First-principles data

Co2Sb3As3 [R-3, rhombohedral] by r2SCAN+rVV10 → shear modulus 79 GPa, Young's modulus 192 GPa
CsTmCdTe3 [Cmcm, orthorhombic] by G0W0@r2SCAN (remark: 4f levels left out) → computed excess of the least direct gap over the band gap by G0W0, before the exciton 0.04 eV
FeNi7N [Pmma] by r2SCAN → shear modulus 72 GPa, Young's modulus 193 GPa
Ba16Sr7PtU8O48 [I4/m] by r2SCAN → energy of formation -3.24 eV/atom
Ca3Al3Ge2TaO14 [P321, trigonal], H in an interstitial position by r2SCAN, against HSE06's band edges → defect's donor level, below the conduction-band bottom 1.82 eV, defect's acceptor level, above the valence-band top 4.20 eV, defect's deepest level, from the nearer band edge 1.82 eV, formation energy of interstitial H⁺ at the valence-band top, from H2 gas -2.44 eV
(001)-oriented TbNiB surface [P4/nmm, tetragonal] by r2SCAN → surface energy 0.77 J/m2
Pr2CuGe6H4 [C2/m, monoclinic] by r2SCAN → density 5.89 g/cm³, states at Fermi level 0.106 per eV per atom
GeO2 (germania) [I41/amd, tetragonal], (112) facet by r2SCAN → surface energy 1.20 J/m2
SrLaAlGeO6 [I-4, tetragonal] by r2SCAN → net moment 0.00 μB/atom
Hf3TiN4 [R-3m, rhombohedral] by r2SCAN → shear modulus 175 GPa, Young's modulus 434 GPa
Y4Ge3 [I-43d, cubic], compare: mixture by BEEF-vdW → formation energy in BEEF-vdW -0.872 eV per atom, spread of the formation energy over BEEF-vdW's ensemble 0.143 eV per atom, spread of the energy above the mixture of its competing phases 23 meV per atom, share of the ensemble in which it lies below the mixture of its competing phases 76 %
Y2MoO6 [P2/c, monoclinic] by r2SCAN → density 5.51 g/cm³, cohesive energy 6.63 eV/atom